{"compound": "CdCaPH", "space_group": "R-3m, rhombohedral", "system": "lattice parameters set to CaZnPH values", "method": "MACE-MPA-0+D3(BJ) (machine-learned potential)", "bulk modulus B [GPa]": 84}
{"compound": "Pt7Fe2", "space_group": "P-62m, hexagonal", "method": "EAM (force field)", "bulk modulus B [GPa]": 221}
{"compound": "Ni5PtPd4", "space_group": "C2/m, monoclinic", "method": "EAM (force field)", "bulk modulus B [GPa]": 166}
{"compound": "Be2ZnSSe2", "space_group": "Cmc21", "method": "PET-MAD-S 1.6 (machine-learned potential)", "bulk modulus B [GPa]": 79}
{"compound": "Sn5Ge10Pb", "space_group": "P3m1, trigonal", "method": "MACE-MPA-0 (machine-learned potential)", "bulk modulus B [GPa]": 52}
{"compound": "ZrV4", "space_group": "I4/m, tetragonal", "method": "PET-OMat-S (machine-learned potential)", "bulk modulus B [GPa]": 131}
{"compound": "FeCo2Pt5", "space_group": "Imma", "method": "PET-OMat-S (machine-learned potential)", "bulk modulus B [GPa]": 142}
{"compound": "Hf5C4O", "space_group": "R-3m, rhombohedral", "method": "DFT (PBEsol)", "bulk modulus B [GPa]": 236}
{"compound": "AlIrZrMg", "space_group": "F-43m, cubic", "method": "DFT (r2SCAN)", "bulk modulus B [GPa]": 151}
{"compound": "CuPt8", "space_group": "I4/mmm, tetragonal", "method": "EAM (force field)", "bulk modulus B [GPa]": 280}
{"compound": "TiPtAu7", "space_group": "Imm2", "method": "SevenNet-0 (machine-learned potential)", "remark": "doubtful: it relaxed to a cell whose proportions differ from the given one's by over 8%", "bulk modulus B [GPa]": 144}
{"compound": "NiSnN2", "space_group": "I-42d", "method": "MACE-MPA-0 (machine-learned potential)", "bulk modulus B [GPa]": 110}
{"compound": "Mn2Co3Si", "space_group": "P63/mmc", "system": "on the lattice of Ti2Co3Si", "method": "MACE-MPA-0 (machine-learned potential)", "bulk modulus B [GPa]": 126}
{"compound": "CuAu3", "space_group": "Pmmn, orthorhombic", "method": "EAM (force field)", "bulk modulus B [GPa]": 153}
{"compound": "Zn5Mo", "space_group": "P-62m, hexagonal", "method": "DFT (PBEsol)", "bulk modulus B [GPa]": 124}
{"compound": "Al4GaAsSb4", "space_group": "Imm2, orthorhombic", "method": "PET-OMAD-S+D3(BJ) (machine-learned potential)", "bulk modulus B [GPa]": 57}
{"compound": "Mn3HgSe3Te", "space_group": "P3m1, trigonal", "method": "DFT (PBEsol)", "remark": "not the ground state", "bulk modulus B [GPa]": 47}
{"compound": "Au3Co", "space_group": "Pm-3m, cubic", "method": "DFT (PBEsol)", "remark": "not the ground state", "bulk modulus B [GPa]": 162}
{"compound": "Fe6NO", "space_group": "R-3, rhombohedral", "method": "DFT (PBEsol)", "bulk modulus B [GPa]": 180}
{"compound": "Tl2SrP2", "space_group": "P63/mmc, hexagonal", "method": "PET-OMAD-S+D3(BJ) (machine-learned potential)", "bulk modulus B [GPa]": 51}
{"compound": "Mn3CoIn4", "space_group": "P4/mmm", "method": "MACE-MPA-0 (machine-learned potential)", "bulk modulus B [GPa]": 77}
{"compound": "Rh3Ru4", "space_group": "I4/mmm, tetragonal", "method": "PET-OMat-S (machine-learned potential)", "bulk modulus B [GPa]": 273}
{"compound": "NbMoB2", "space_group": "Amm2", "method": "DFT (PBEsol)", "bulk modulus B [GPa]": 302}
{"compound": "TiSnBr6", "space_group": "Fm-3m, cubic", "method": "SevenNet-0 (machine-learned potential)", "bulk modulus B [GPa]": 27}
{"compound": "VTaSi2As2", "space_group": "P4mm, tetragonal", "method": "PET-OMAD-S (machine-learned potential)", "bulk modulus B [GPa]": 156}
{"compound": "CrMnNb4B4", "space_group": "P4/m, tetragonal", "method": "DFT (r2SCAN)", "bulk modulus B [GPa]": 274}
{"compound": "wurtzite-derived Mg2PN3", "method": "DFT (r2SCAN)", "bulk modulus B [GPa]": 166}
{"compound": "HgCu2GeSeS2Te", "space_group": "Cm, monoclinic", "system": "lattice parameters set to Cu2HgSiSeS2Te values", "method": "DFT (PBEsol)", "bulk modulus B [GPa]": 77}
{"compound": "HfZrMoN2", "space_group": "Cm", "method": "MACE-MPA-0 (machine-learned potential)", "bulk modulus B [GPa]": 233}
{"compound": "AlSb", "space_group": "Cmcm", "method": "PET-OMat-S (machine-learned potential)", "bulk modulus B [GPa]": 37, "measured": "AlSb (F-43m): bulk modulus = 58.1 GPa"}
{"compound": "LaAuGa6", "space_group": "P4/mmm", "method": "PET-OMAD-S (machine-learned potential)", "bulk modulus B [GPa]": 73}
{"compound": "Ni2Fe5Mn", "space_group": "P4/mmm, tetragonal", "method": "MEAM (force field)", "bulk modulus B [GPa]": 165}